Simulation summary

paramontroseite VO2 (#62); r2SCAN+U; EFG Vzz (V): 3.27 ×10²¹ V/m²; V quadrupolar asymmetry parameter ηQ: 0.16; V NQCC (absolute value): 4.11 MHz; highest NQR transition frequency for V: 0.878 MHz
Sc2MgGeC (#123); r2SCAN; EFG Vzz (C): 1.31 ×10²¹ V/m²; C quadrupolar asymmetry parameter ηQ: 0.00
Sc2Mg3Zn2 (#65); r2SCAN; EFG Vzz (Sc): -2.42 ×10²¹ V/m²; Sc quadrupolar asymmetry parameter ηQ: 0.40; Sc NQCC (absolute value): 12.9 MHz; highest NQR transition frequency for Sc: 2.71 MHz; EFG Vzz (Zn): 4.99 ×10²¹ V/m²; Zn quadrupolar asymmetry parameter ηQ: 0.60
SrAcAgS3 (#63); r2SCAN+rVV10; EFG Vzz (Ag): 3.31 ×10²¹ V/m²; Ag quadrupolar asymmetry parameter ηQ: 0.37; EFG Vzz (Sr): -4.13 ×10²¹ V/m²; Sr quadrupolar asymmetry parameter ηQ: 0.31; Sr NQCC (absolute value): 30.5 MHz; highest NQR transition frequency for Sr: 5.04 MHz
Sr2MgRh4Bi3 (#115); r2SCAN; EFG Vzz (Sr): 1.28 ×10²¹ V/m²; Sr quadrupolar asymmetry parameter ηQ: 0.01; Sr NQCC (absolute value): 9.44 MHz; highest NQR transition frequency for Sr: 1.57 MHz; EFG Vzz (Mg): 0.28 ×10²¹ V/m²; Mg quadrupolar asymmetry parameter ηQ: 0.00
Cu5O2(PO4)2 (#2); r2SCAN; EFG Vzz (P): -2.42 ×10²¹ V/m²; P quadrupolar asymmetry parameter ηQ: 0.95
K2CuMnSe4 (Fddd); r2SCAN+rVV10; EFG Vzz (Se): 15.3 ×10²¹ V/m²; Se quadrupolar asymmetry parameter ηQ: 0.94
Fr2KAmF6 (Fm-3m); r2SCAN; EFG Vzz (Fr): 0.13 ×10²¹ V/m²; Fr quadrupolar asymmetry parameter ηQ: 0.00; EFG Vzz (K): -0.44 ×10²¹ V/m²; K quadrupolar asymmetry parameter ηQ: 0.00; K NQCC (absolute value): 0.639 MHz; highest NQR transition frequency for K: 0.320 MHz
Ra3HgGe2O8 (#164); r2SCAN; EFG Vzz (Ge): -6.63 ×10²¹ V/m²; Ge quadrupolar asymmetry parameter ηQ: 0.00; Ge NQCC (absolute value): 31.4 MHz; highest NQR transition frequency for Ge: 5.23 MHz
Ti2Pd4Pt (#12); r2SCAN; EFG Vzz (Ti): 1.16 ×10²¹ V/m²; Ti quadrupolar asymmetry parameter ηQ: 0.13; Ti NQCC (absolute value): 6.94 MHz; highest NQR transition frequency for Ti: 1.48 MHz
Ac6UO12 (#148); r2SCAN; EFG Vzz (Ac): -37.4 ×10²¹ V/m²; Ac quadrupolar asymmetry parameter ηQ: 0.69; EFG Vzz (U): 54.5 ×10²¹ V/m²; U quadrupolar asymmetry parameter ηQ: 0.00
InCr2VO6 (#146); r2SCAN+U; EFG Vzz (In): 7.66 ×10²¹ V/m²; In quadrupolar asymmetry parameter ηQ: 0.00; In NQCC (absolute value): 143 MHz; highest NQR transition frequency for In: 23.8 MHz; EFG Vzz (V): 8.75 ×10²¹ V/m²; V quadrupolar asymmetry parameter ηQ: 0.00